First-principles data

Within r²SCAN+rVV10, trigonal CaMg$_2$Sb$_2$ (10-11) covered by tetragonal Sr$_4$P$_2$O (101) is found to have a work of separation of 1.28 J/m², a shortest distance across of 2.30 Å and an interface dipole of -2.43 eV.